DFT results

Crystal & Space group & System & Theory & Remark & Result \\
\hline
Ti4Nb4Rh & I4/mmm & Ta substituting for Nb, 1 in 12 & r²SCAN & - & density of states within about 0.4 eV of the Fermi energy 1.285 states/eV per atom \\
SnCrO4 & I-4m2, no. 119 & - & GGA-PBEsol & - & heat of formation -1.70 eV atom⁻¹ \\
InSbSe3 & Cmc2_1, no. 36 & - & LDA & doubtful: the gap is so narrow that the bands may be inverted & conduction-band effective mass 0.23 mₑ \\
silver orthothiophosphate & Pmn2_1, no. 31 & Mg at the P position, 1 in every 4 substituted & MACE-MPA-0 (machine-learned potential) & - & ΔE_sub 0.10 eV \\
Pt3Co & - & (111)-oriented film, t ≈ 11 Å, outermost Co atoms replaced with Ti & HSE03 & - & computed band gap E_g 0.00 eV \\
SnGe5 & P1, no. 1 & - & GGA-PBEsol & - & density of states within about 0.4 eV of the Fermi energy 0.066 states/eV per atom \\
VSr3N3 & Cmcm, no. 63 & neutral vacant Sr site (site 2 of 2), 28 atoms per supercell & r²SCAN & - & net spin magnetic moment per cell 2 μB; maximum site-projected spin moment 0.498 μB \\
Cs2N3Br & P4/mbm, no. 127 & - & HSE06 & - & computed band gap E_g 5.16 eV \\
Ni3PdCo3 & R3, no. 146 & Ag at the Pd position, 1 in every 4 substituted & r²SCAN & - & density of states within about 0.4 eV of the Fermi energy 0.968 states/eV per atom; spin polarization ratio near the Fermi energy -73.14 %; net spin magnetic moment per cell 31.8 μB; maximum site-projected spin moment 2.016 μB \\
Sn3TaS8 & P2/m, no. 10 & Se at the S position (site 1 of 4), 1 in every 16 substituted & AM05 & - & density of states within about 0.4 eV of the Fermi energy 0.173 states/eV per atom \\
SnNbTa(100) surface & I4mm, no. 107 & film thickness 8.8 Å & r2SCAN+SOC & - & density of states within about 0.2 eV of the Fermi energy 0.684 states/eV per atom \\
GaZn2Nb & P4/mmm, no. 123 & neutral vacant Ga site, relative to the pure elements, supercell of 32 atoms & PET-MAD-S 1.6 (machine-learned potential) & - & E_form 1.85 eV \\